Formula & Functional & Remark & Energy of the configuration with broken surface bonds relative to the lowest-energy intact one [eV] \\
\hline
cluster of 2 Mn atoms on a single layer of 1T-PtSe2 & r²SCAN+rVV10 & this method missed its lab check; reactions weren't searched for, so a lower one may exist & -2.07 \\
a 5-atom Cu cluster on TiN(111), with a full layer of NH in the places of the next N & r²SCAN+rVV10 & an idealized termination; this method missed its lab check; reactions weren't searched for, so a lower one may exist & -1.42 \\
a 2-atom W cluster on bare monoclinic ZrO2(-111) & r²SCAN+rVV10 & this method missed its lab check; reactions weren't searched for, so a lower one may exist & -0.59 \\
supported W3 cluster on CH3-modified SiO2(101) (α-cristobalite phase, Si-CH3 density 4.9 nm⁻²) & r²SCAN+rVV10 & this method missed its lab check; reactions weren't searched for, so a lower one may exist & -1.48 \\
a 3-atom Cu cluster on Ge(100)-(2×1), with one H on each dimer atom & r²SCAN+rVV10 & this method missed its lab check; reactions weren't searched for, so a lower one may exist & -1.16 \\